formula, symmetry, system, functional, remark, result, expt.
K3Na3Cu6As4, Cm, -0.75% biaxial strain in the (001) plane, DFT (PBEsol), -, "hole mass (harmonic mean over directions) 0.490 m_e; energy relative to the unstrained cell 0.343 meV/atom; mean in-plane stress, positive in tension -0.268 GPa", -
Hf2SnGeO8, Cmmm, "+1% biaxial strain in the (001) plane, other dimensions held", DFT (PBE), -, hole mass (harmonic mean over directions) 1.826 m_e, -
Ge5SiN8, R-3m, -, DFT-LDA, -, hole mass (harmonic mean over directions) 0.761 m_e, -
K2CdSiSe4, I-4, -, WC, -, hole mass (harmonic mean over directions) 1.655 m_e, -
α-AlAsO4, -, -, LAK, doubtful, hole mass (harmonic mean over directions) 4.056 m_e, -
NaLiCl2 (sodium lithium chloride), P4/mmm, -, DFT (PBEsol), doubtful, hole mass (harmonic mean over directions) 1.229 m_e, -
Y2In3BN6, Cm, -, mBJ, -, hole mass (harmonic mean over directions) 1.237 m_e, -
Hf3ZrSe8, C2/m, +1% biaxial strain in the (100) plane, r2SCAN+D3(BJ), -, "hole mass (harmonic mean over directions) 0.553 m_e; energy relative to the unstrained cell 2.146 meV/atom; mean in-plane stress, positive in tension 1.409 GPa", -
InSc2BN4, Cm, "+1.5% biaxial strain in the (010) plane, other dimensions held", RPBE, doubtful: this method may have relaxed the cell to another structure than the given one, "hole mass (harmonic mean over directions) 1.321 m_e; energy relative to the unstrained cell 1.835 meV/atom; mean in-plane stress, positive in tension 1.490 GPa", -
tetragonal CsReO4, I4_1/amd, -, r2SCAN meta-GGA, doubtful, hole mass (harmonic mean over directions) 4.207 m_e, -
GaAl4P5, Imm2, -1% uniaxial strain along [010], r2SCAN meta-GGA, -, hole mass (harmonic mean over directions) 0.338 m_e, -
galena (PbS), Fm-3m, -, DFT (PBE), -, hole mass (harmonic mean over directions) 0.149 m_e, hole mass = 0.1 m_e (approximate)
Zr3TiSe8, I-42m, -, DFT (PBEsol), doubtful: the gap is so narrow that the bands may be inverted, hole mass (harmonic mean over directions) 0.282 m_e, -
ZnO (zinc oxide), F-43m, shear strain of +3.6% between the [001] and [110] directions, PBE+D4+U, -, hole mass (harmonic mean over directions) 0.556 m_e; energy relative to the unstrained cell 3.423 meV/atom; shear stress 2.674 GPa, unstrained ZnO (P63mc): hole mass = 0.59 m_e (overall value)
spinel CdGa2O4, -, -, PBE+D3(BJ), doubtful, hole mass (harmonic mean over directions) 1.406 m_e, -
In3GaTe2Se2, -, 2D form, DFT (PBEsol), -, hole mass (harmonic mean over directions) 0.235 m_e, -
WMo3S8, Imm2, "+1% biaxial strain in the (010) plane, other dimensions held", vdW-DF-C09, -, hole mass (harmonic mean over directions) 0.653 m_e, -
Cu2ZnHfSe4 (copper zinc hafnium selenide), I-42m, -, SCAN, doubtful, hole mass (harmonic mean over directions) 1.544 m_e, -
NaLiBi2O6 (sodium lithium bismuth oxide), R3, -, DFT (PBE), doubtful, hole mass (harmonic mean over directions) 5.112 m_e, -
ScYAl2O6 (scandium yttrium aluminum oxide), P4/mmm, -, DFT (PBE), -, hole mass (harmonic mean over directions) 0.701 m_e, -
GaAlAs2 (gallium aluminum arsenide), P3m1, pressurized to 1.5 GPa, MS2, -, hole mass (harmonic mean over directions) 0.204 m_e, -
PbSrTi2O6 (lead strontium titanium oxide), Amm2, constrained to the BaSrTi2O6 lattice, DFT (PBEsol), doubtful, hole mass (harmonic mean over directions) 1.450 m_e, -
Ge2SSe, P2_1/m, -, DFT-LDA, -, hole mass (harmonic mean over directions) 0.418 m_e, -
GaCu2InO4 (gallium copper indium oxide), P2/m, -, DFT (PBE), doubtful, hole mass (harmonic mean over directions) 1.217 m_e, -
Sr2ZrTiO6 (strontium zirconium titanium oxide), P4/mmm, -, r2SCAN meta-GGA, doubtful, hole mass (harmonic mean over directions) 1.362 m_e, -
Mg3HfSn2O9 (magnesium hafnium tin oxide), P4/mmm, -, mBJ, -, hole mass (harmonic mean over directions) 1.808 m_e, -
Sn2S3Se, Pmc21, -, r2SCAN+D3(BJ), doubtful, hole mass (harmonic mean over directions) 0.804 m_e, -
GeSi5, P2/m, at 3 GPa, DFT (PBEsol), -, hole mass (harmonic mean over directions) 0.208 m_e, -
SrCdF4 (strontium cadmium fluoride), R-3m, -, DFT (PBEsol), doubtful, hole mass (harmonic mean over directions) 4.088 m_e, -
WMoO6, P21, -1% biaxial strain in the (001) plane, DFT (PBE), doubtful, hole mass (harmonic mean over directions) 1.793 m_e, -
InGaSe2 (indium gallium selenide), P-6m2, under biaxial strain of -0.8% in the (0001) plane, GLLB-SC, -, hole mass (harmonic mean over directions) 0.336 m_e, -
Si2CO2, I-4m2, -, LDA+U, doubtful, hole mass (harmonic mean over directions) 1.004 m_e, -